Simulation summary

Compound & Space group & System & Theory & Remark & Result \\
\hline
rhombohedral Cd$_{5}$Hg$_{3}$S$_{7}$Se & No. 160 & +4.5% uniaxial strain along [0001] & PET-OMat-S (machine-learned potential) & - & strain energy per atom 10.83 meV atom⁻¹; σ$_{uniaxial}$ (tensile > 0) 2.922 GPa \\
Ru4CoNiAl6 & Cmmm & +2% biaxial strain in the (001) plane, other dimensions held & MACE-MPA-0 (machine-learned potential) & - & strain energy per atom 13.44 meV atom⁻¹; mean biaxial stress (tension positive) 7.808 GPa \\
rhombohedral Y-Fe compound YFe$_{3}$ & No. 166 & -1% biaxial strain in the (0001) plane & PET-OMat-S (machine-learned potential) & - & strain energy per atom 1.499 meV atom⁻¹; mean biaxial stress (tension positive) -1.597 GPa \\
CdInAlO4 & R3m & +0.8% biaxial strain in the (11-20) plane & MACE-MPA-0+D3(BJ) (machine-learned potential) & - & strain energy per atom 1.186 meV atom⁻¹; mean biaxial stress (tension positive) 1.911 GPa \\
orthorhombic indium aluminum nitride (In$_{2}$AlN$_{3}$) & No. 44 & -3.6% uniaxial strain along [001] & PBE & - & strain energy per atom 5.122 meV atom⁻¹; σ$_{uniaxial}$ (tensile > 0) -2.967 GPa \\
monoclinic HfZrS$_{2}$TeSe & No. 6 & -3.6% biaxial strain in the (001) plane, other dimensions held & PBE+D3(BJ) & - & strain energy per atom 26.20 meV atom⁻¹; mean biaxial stress (tension positive) -4.907 GPa \\
monoclinic indium aluminum nitride (InAl$_{2}$N$_{3}$) & No. 9 & -2.25% biaxial strain in the (001) plane, other dimensions held & PBEsol & - & strain energy per atom 17.92 meV atom⁻¹; mean biaxial stress (tension positive) -10.99 GPa \\
tetragonal ordered InP$_{0.8}$Sb$_{0.2}$ & No. 119 & -1% uniaxial strain along [100] & GFN1-xTB (tight binding) & - & strain energy per atom 0.527 meV atom⁻¹; σ$_{uniaxial}$ (tensile > 0) -0.593 GPa \\
tetragonal ordered Zr$_{0.75}$Hf$_{0.25}$O$_{2}$ & No. 115 & +1.5% biaxial strain in the (110) plane & SevenNet-0 (machine-learned potential) & - & strain energy per atom 5.159 meV atom⁻¹; mean biaxial stress (tension positive) 4.604 GPa \\
triclinic SnGeSi$_{2}$O$_{8}$ & No. 1 & +1.6% uniaxial strain along [001], other dimensions held & rigid-ion Morse (force field) & - & strain energy per atom 2.542 meV atom⁻¹; σ$_{uniaxial}$ (tensile > 0) 2.843 GPa \\
monoclinic tin titanium oxide (SnTi$_{2}$O$_{6}$) & No. 5 & +1% biaxial strain in the (001) plane & PBEsol & - & strain energy per atom 0.245 meV atom⁻¹; mean biaxial stress (tension positive) 0.203 GPa \\
trigonal Pb$_{3}$S$_{2}$Se & No. 164 & +1.5% uniaxial strain along [0001] & r2SCAN & - & strain energy per atom 1.007 meV atom⁻¹; σ$_{uniaxial}$ (tensile > 0) 0.809 GPa \\
tetragonal strontium titanium tin oxide (Sr$_{2}$TiSnO$_{6}$) & No. 87 & -1.6% uniaxial strain along [001] & PBEsol & - & strain energy per atom 2.748 meV atom⁻¹; σ$_{uniaxial}$ (tensile > 0) -4.315 GPa \\
SrSnHfZrO6 & R3m & -0.5% biaxial strain in the (0001) plane & CHGNet 0.3.0 (machine-learned potential) & - & strain energy per atom 0.343 meV atom⁻¹; mean biaxial stress (tension positive) -0.756 GPa \\
monoclinic lithium cobalt rhodium oxide (Li$_{2}$CoRhO$_{4}$) & No. 12 & -1.5% biaxial strain in the (100) plane & PBE & - & strain energy per atom 4.704 meV atom⁻¹; mean biaxial stress (tension positive) -5.522 GPa \\
orthorhombic Fe-Pt-Ni compound FePtNi$_{2}$ & No. 25 & +1.5% uniaxial strain along [100] & EAM (force field) & - & strain energy per atom 0.659 meV atom⁻¹; σ$_{uniaxial}$ (tensile > 0) 1.251 GPa \\
Ca4Mg7Zn & Amm2 & -1% biaxial strain in the (001) plane & MACE-MPA-0 (machine-learned potential) & - & strain energy per atom 1.086 meV atom⁻¹; mean biaxial stress (tension positive) -0.647 GPa \\
Co3Ni2Si10 & C2/m & -4.5% biaxial strain in the (001) plane & GFN1-xTB (tight binding) & - & strain energy per atom 27.54 meV atom⁻¹; mean biaxial stress (tension positive) -6.798 GPa \\
orthorhombic tridymite (silica) & No. 20 & -0.75% biaxial strain in the (001) plane & MACE-MPA-0 (machine-learned potential) & - & strain energy per atom 0.357 meV atom⁻¹; mean biaxial stress (tension positive) -0.496 GPa \\
RuCuAl & F-43m & +3% biaxial strain in the (111) plane, other dimensions held & PBE & - & strain energy per atom 23.09 meV atom⁻¹; mean biaxial stress (tension positive) 7.713 GPa \\
tin monoxide (SnO) & - & 2D form, +4% biaxial strain in its plane & r2SCAN & - & strain energy per atom 26.70 meV atom⁻¹; average in-plane stress (tensile positive) 2.881 N/m \\
hexagonal zirconium cobalt germanide (ZrCo$_{6}$Ge$_{6}$) & No. 191 & +2.25% shear strain between [0001] and [1-100] & PET-OMAD-S (machine-learned potential) & - & strain energy per atom 1.593 meV atom⁻¹; σ$_{shear}$ 1.770 GPa \\
rhombohedral ordered CaSe$_{0.5}$Te$_{0.5}$ & No. 166 & -1% biaxial strain in the (10-10) plane & PET-OMAD-S (machine-learned potential) & - & strain energy per atom 1.555 meV atom⁻¹; mean biaxial stress (tension positive) -0.885 GPa \\
Al2SeS & - & sheet, +1% biaxial strain in its plane & revPBE & - & strain energy per atom 1.388 meV atom⁻¹; average in-plane stress (tensile positive) 0.902 N/m \\
W2TeO9 & Cmmm & -1.2% uniaxial strain along [100] & PET-OMat-S (machine-learned potential) & - & strain energy per atom 2.419 meV atom⁻¹; σ$_{uniaxial}$ (tensile > 0) -4.227 GPa \\
cubic Ti-Nb-Co compound TiNbCo$_{4}$ & No. 216 & +3.6% biaxial strain in the (111) plane & PBEsol & doubtful & strain energy per atom 38.98 meV atom⁻¹ \\
tetragonal Ni-Au-Mg compound NiAuMg$_{2}$ & No. 123 & -1% biaxial strain in the (110) plane & PET-OMAD-S (machine-learned potential) & doubtful: it relaxed to a cell whose proportions differ from the given one's by over 8% & strain energy per atom 0.514 meV atom⁻¹; mean biaxial stress (tension positive) -0.520 GPa \\
Sn3Ge4Si3 & Cm & +1.6% biaxial strain in the (100) plane & GFN1-xTB (tight binding) & - & strain energy per atom 4.606 meV atom⁻¹; mean biaxial stress (tension positive) 1.756 GPa \\
Sr2CdAlBi4 & I-4m2 & -4.5% biaxial strain in the (001) plane, other dimensions held & CHGNet 0.3.0 (machine-learned potential) & doubtful: it relaxed to a cell whose proportions differ from the given one's by over 8% & strain energy per atom 35.44 meV atom⁻¹; mean biaxial stress (tension positive) -4.914 GPa \\
orthorhombic SnSi$_{2}$Ge$_{3}$ & No. 44 & -1.2% biaxial strain in the (001) plane & MACE-MPA-0 (machine-learned potential) & - & strain energy per atom 1.924 meV atom⁻¹; mean biaxial stress (tension positive) -1.073 GPa \\
monoclinic Li$_{5}$SbO$_{5}$ & No. 12 & -1.5% uniaxial strain along [001] & PBEsol & - & strain energy per atom 1.561 meV atom⁻¹; σ$_{uniaxial}$ (tensile > 0) -3.060 GPa \\
InGaN2 & P3m1 & +3% biaxial strain in the (11-20) plane, other dimensions held & GFN1-xTB (tight binding) & - & strain energy per atom 16.47 meV atom⁻¹; mean biaxial stress (tension positive) 5.511 GPa \\